DFT results

PbCdGeS4 in I-4 (+2.4% biaxial strain in the (001) plane, other dimensions held) was studied in HSE06@PBE, where its theoretical energy gap equals 2.88 eV.
calcite-type scandium orthoborate (under +3.6% shear between [0001] and [1$\bar{1}$00]) was studied in DFT (PBEsol) (remark: doubtful), where its hole conductivity effective mass (directional harmonic mean) equals 1.363 m_e.